1. RbHgBiBrCl5 (space group P1, no. 1): r²SCAN average volume per atom 35 Å³ per atom